- sodium tungstate [Fd-3m]: r2SCAN ρ_calc 5.20 g/cm^3, decomposition energy (negative if stable) -78 meV per atom, cohesive energy per atom 5.41 eV atom⁻¹
- Pr4Mg5Ge6 [Cmc21]: r2SCAN ρ_calc 5.19 g/cm^3, decomposition energy (negative if stable) -19 meV per atom, total density of states (TDOS) at E_F 0.09 per eV per atom